We ran HSE06 ΔSCF on r2SCAN geometries on the Si-F pair (Si_Hf–Fᵢ) in baddeleyite-type hafnium dioxide (charge -1, atom: O with 1 Si at 1.60 Å and 2 Hf at 2.11 to 2.21 Å, 1.6 Å from the defect) (remark: such values missed their lab check) and found that its O 1s core-level shift relative to the same site in the perfect crystal is 1.38 eV and its O 1s binding energy minus its site-averaged value in the defect-free lattice is 1.12 eV.
We ran PBE0-D3(BJ) on the gas-phase reaction [BPh3]2 → 2 BPh3 (remark: not checked against measurements; the dimer is a loose pair) and found that its 298 K dissociation enthalpy is 56.3 kJ/mol and its reaction entropy ΔSr (298 K, 1 bar) is 200 J/(mol K).
When CH₃C(CH₂)NH₂* on Cu(111) is calculated with rev-vdW-DF2 (remark: this method missed its lab check on binding energies), the adsorption free energy in the harmonic approximation at 200 °C and 10 Pa is 0.39 eV, the adsorption free energy in the harmonic approximation at 300 °C and 10 Pa is 0.63 eV and the adsorption free energy in the harmonic approximation at 400 °C and 10 Pa is 0.87 eV.
When cubic barium fluoride (211) [#225] (CaF2-type, Ba site 0.95 Å beneath the outermost atom of a 16.4 Å slab, each surface terminated by Ba and F, cut across a 1.26 Å interplanar gap, relaxed in a 1×1 surface unit cell) is calculated with DFT (r2SCAN), the vertical shift from the bulk lattice site (positive towards the vacuum) is 0.07 angstrom, the magnitude of the lateral shift from the unrelaxed bulk position is 0.20 angstrom, the partial charge from Bader analysis is 1.71 e and the closest Ba-F contact is 2.509 angstrom.
We ran scalar-relativistic ωB97M-V on an isolated pair of neutral S and Ir atoms (lowest electronic state found, relative to the separate atoms) (remark: not checked against measurements; lacks spin-orbit coupling, which matters here) and found that its interatomic potential at 1 Å is 124.6 eV, its interatomic potential at 1.1 Å is 75.87 eV, its interatomic potential at 1.2 Å is 45.23 eV, its interatomic potential at 1.3 Å is 25.99 eV, its interatomic potential at 1.4 Å is 13.83 eV and its interatomic potential at 1.5 Å is 6.159 eV.
We ran HSE06 on r2SCAN+rVV10 geometries on a bilayer of α-In2Se3-type Ga2Se3 (fourfold side down) on α-In2Se3-type Ga2Se3 (fourfold side up) in AcBbA CbBaC stacking (stacking notation starts at the bottom, capitals mark anions) (remark: not checked against measurements) and found that its calculated bandgap is 1.65 eV.
We ran optB88-vdW//rev-vdW-DF2 on the reaction AlH2Cl* → AlHCl* + H* on Al/Co-terminated CoAl(110) (remark: this method puts whole depositions too far uphill) and found that its reaction energy for separately adsorbed reactants and products is -0.19 eV.
When the conversion of surface-bound AlH(N(CH₃)₂) to surface-bound Al(N(CH₃)₂) plus one H adatom on the aluminum/scandium-terminated (111) face of Al₃Sc is calculated with harmonic transition-state theory on RPBE//rev-vdW-DF2, the log10 kf(200 °C) in s⁻¹ is 12.1, the log10 kf(300 °C) in s⁻¹ is 12.5, the log10 kf(400 °C) in s⁻¹ is 12.8 and the log10 kb (s⁻¹ per site, unit coverages) at 300 °C is 8.7.
When magnesium-doped HfO₂ in the polar Pca2_1 phase, Mg on 3.12% of cation sites with compensating V_O on 1.56% of O sites (0% biaxially strained (111) film, disorder represented by a single Hf₃₁MgO₆₃ SQS, concerted polarization flip along the tetragonal pathway) is calculated with DFT (PBEsol) (remark: not checked against measurements; the tetragonal structure is distorted), the energy barrier to polarisation reversal, ΔEb is 62.5 meV per formula unit, the energy of the polarization-reversed state with respect to the starting state, for a fixed dopant arrangement is 8.7 meV per formula unit and the Ps along c (ΔP/2) is 50.4 μC cm⁻².
We ran HSE06 on r2SCAN+rVV10 geometries on the (11-20)-oriented 180° domain wall in Al₀.₇₉₂Sc₀.₂₀₈N with the wurtzite structure (armchair inversion domain boundary, single random configuration of 240 sites) (remark: not checked against measurements) and found that its domain wall energy is 246 mJ/m² and its mean areal energy barrier for flat-wall motion over one step is 218 mJ/m².
We ran rev-vdW-DF2 on cyclo[C(CCH)CCHCHCHCH] adsorbed on Mo(110) precovered with 10.7 O per nm² (slab cell with a surface area of 1.12 nm²) (remark: the layer rearranges into a higher form than its reference, and a lower one may exist; the layer has a lower arrangement that the search missed) and found that its nearest-neighbour C_ads–Mo_surf distance is 2.12 angstrom and its d_max(C-C) within the adsorbate is 1.47 angstrom.
We ran HSE06 (relaxed in HSE06) on oxygen interstitial (O_i) in a-In-Ga-Zn-O with In:Ga:Zn = 1:3:6 (at a site where it rests at charge 0 as a peroxide ion, with O bonded to Ga at 1.92 Å, Zn at 2.02 Å, and O bonded to Zn at 2.05 Å, Zn at 2.06 Å, In at 2.65 Å) (remark: a learned potential made the glass; not checked against measurements, and a related check on crystals missed; one site in one model) and found that its E_CBM - E(0/−1) is 0.88 eV, its E_CBM - E(−1/−2) is 1.44 eV, its E(0/−2) - E_VBM is 1.42 eV, its E(0/−1) - E_VBM is 1.70 eV and its E(−1/−2) - E_VBM is 1.14 eV.
We ran r2SCAN + transition-state theory with a kT/h prefactor on near-interface oxygen vacancy in a-HfO₂/a-InGa₃Zn₂O₈ (2.0 Å into the amorphous HfO2 from interface 2, total charge +2, reaction: H in the O vacancy + H on a nearby anion → the vacancy + H2) (remark: one path at one site in one model; the reactants have a lower arrangement; not checked against measurements) and found that its log10 of the ZPE-corrected forward rate constant in s⁻¹ at 125 °C is 3.4 and its log10 of the ZPE-corrected forward rate constant in s⁻¹ at 400 °C is 7.5.
When gallium-doped ZrO₂ in the polar Pca2_1 phase, Ga on 6.25% of cation sites with compensating V_O on 1.56% of O sites (biaxially strained (+1%) (001) film, one Zr₃₀Ga₂O₆₃ special quasi-random supercell, monodomain state, direction 1 the long axis and direction 3 the polar axis, with P measured from fluorite) is calculated with DFT (LDA) (remark: not checked against measurements), the effective piezoelectric coefficient d33,f of a clamped film along the film normal is -4.71 pm/V.
When an excess Rh atom in non-crystalline Ta₇₅Si₂₅ (initially placed in the largest voids and relaxed, averaged over sites) is calculated with DFT (r2SCAN) (remark: a learned potential made the glass), the QTAIM charge of Rh at the saddle point of the hop with the smallest migration barrier is -1.46 e, the volume of the Bader basin of Rh at the easiest hop's saddle is 19.2 Å³, the magnetic moment on Rh at the transition state for the lowest-energy-barrier hop is 0.0 Bohr magnetons and the nearest-neighbour distance of Rh at the saddle point of the lowest-barrier hop is 2.36 angstrom.
We ran HSE06 at r2SCAN's lattice on the Ti-H pair (Ti_Al–Hᵢ) in wurtzite aluminum nitride (charge 0, Cs symmetry, local vibrational mode: the 2nd highest of 3) and found that its harmonic wavenumber ν̃ is 1445 1/cm.